Calculated properties

[r2SCAN] Ag₃Cl₅ (C2/m), +1% uniaxial strain along [010]: maximum distance from Ag to its first-shell neighbors = 2.578 angstrom, average transverse strain = -0.106 %
[PBEsol] Co₃RuAg₆Cu₆ (Pm), +0.5% uniaxial strain along [100]: maximum distance from Ag to its first-shell neighbors = 2.815 angstrom, average transverse strain = -0.166 %
[HSE06] CsAgAu₂Se₂ (C2/m), +0.8% biaxial strain in the (001) plane: maximum distance from Ag to its first-shell neighbors = 2.526 angstrom, perpendicular strain ε⊥ along the (001) normal = -1.470 %
[r2SCAN] Pt₆Ag₂Zn (Fmmm), +3.6% biaxial strain in the (001) plane: maximum distance from Ag to its first-shell neighbors = 2.885 angstrom, perpendicular strain ε⊥ along the (001) normal = -5.015 %
[HSE06] Ag2SnSe2Te (Cmc21): maximum distance from Ag to its first-shell neighbors = 2.840 angstrom
[r2SCAN] Ag₃Al₅ (Cm), +2% biaxial strain in the (001) plane: maximum distance from Ag to its first-shell neighbors = 2.981 angstrom, perpendicular strain ε⊥ along the (001) normal = -1.967 %
[r2SCAN] LaCuAg₃Si₂ (Amm2): maximum distance from Ag to its first-shell neighbors = 3.012 angstrom
[HSE06] Ag₂GeSSe₂ (Cmc2₁), -1.2% biaxial strain in the (001) plane: maximum distance from Ag to its first-shell neighbors = 2.726 angstrom, perpendicular strain ε⊥ along the (001) normal = 1.034 %
[r2SCAN] MgTiAg₄ (Cmmm), +1.5% uniaxial strain along [100]: maximum distance from Ag to its first-shell neighbors = 2.957 angstrom, average transverse strain = -0.304 %
[r2SCAN] Ag₂CuAu₉ (C2/m), +0.75% biaxial strain in the (100) plane: maximum distance from Ag to its first-shell neighbors = 2.937 angstrom, perpendicular strain ε⊥ along the (100) normal = -0.880 %
[r2SCAN] NiAg₂CuO₄ (P2/m), -0.5% biaxial strain in the (001) plane: maximum distance from Ag to its first-shell neighbors = 2.087 angstrom, perpendicular strain ε⊥ along the (001) normal = 0.240 %
[r2SCAN] W2CoAg (Pmm2): maximum distance from Ag to its first-shell neighbors = 2.869 angstrom
[r2SCAN] AgCd₂GaS₄ (Pmn2₁), -2.4% uniaxial strain along [001]: maximum distance from Ag to its first-shell neighbors = 2.568 angstrom, average transverse strain = 0.805 %
[r2SCAN] Ag₄Au₄Al (Cm), -2% biaxial strain in the (001) plane: maximum distance from Ag to its first-shell neighbors = 2.999 angstrom, perpendicular strain ε⊥ along the (001) normal = 3.356 %
[r2SCAN] AgAu₇CuSn₂ (Cm), -2.25% uniaxial strain along [100] (remark: doubtful: two programs disagree under PBEsol): maximum distance from Ag to its first-shell neighbors = 3.347 angstrom
[r2SCAN] Ag₄Cd₂SnGeS₈ (Pm), at 1.5 GPa: maximum distance from Ag to its first-shell neighbors = 2.558 angstrom, relative volume change = -2.464 %
[r2SCAN] V₆Cu₃Ag (Amm2), -1% biaxial strain in the (100) plane: maximum distance from Ag to its first-shell neighbors = 3.038 angstrom, perpendicular strain ε⊥ along the (100) normal = 0.775 %
[r2SCAN] AgRu₂Al₃In (Amm2), +2.4% biaxial strain in the (001) plane: maximum distance from Ag to its first-shell neighbors = 3.355 angstrom, perpendicular strain ε⊥ along the (001) normal = -2.506 %